Calculated properties

## LuSnSbO6 in No. 149
SevenNet-0 (machine-learned potential) results
remark: without LO-TO splitting
top optical phonon: 627 cm⁻¹

## ZrTe2 in No. 166, -1.2% uniaxial strain along [11-20]
r²SCAN+D3(BJ) results
remark: without LO-TO splitting
top optical phonon: 217 cm⁻¹

## PtAg3 in No. 221, +3% uniaxial strain along [111]
DFT-r2SCAN results
remark: doubtful: differences from other cells or methods may come from unequal k-meshes, smearings or other settings; without LO-TO splitting
top optical phonon: 177 cm⁻¹

## ZnCdGa4O8 in C2/m, +3.6% shear strain between [001] and [010]
DFT-PBEsol results
remark: without LO-TO splitting
top optical phonon: 676 cm⁻¹

## MgCd2ZnTe4 in No. 82
PET-MAD-S 1.6 (machine-learned potential) results
remark: without LO-TO splitting
top optical phonon: 257 cm⁻¹

## PbPo in F-43m
PBEsol+SOC results
remark: without LO-TO splitting
top optical phonon: 85 cm⁻¹

## Ba3IrO6 in No. 12
DFT-r2SCAN results
remark: not the ground state; without LO-TO splitting
top optical phonon: 723 cm⁻¹

## CaIrPtSi2 in I-4m2
DFT-HSE06 results
remark: without LO-TO splitting
top optical phonon: 484 cm⁻¹